Simulation summary

Crystal	Space group	Case	Theory	Median speed (heat carriers along the worst direction) [km/s]	Median lifetime (heat carriers along the worst direction) [ps]
scandium oxyiodide	#12	T/K = 300	r2SCAN+rVV10	1.8	42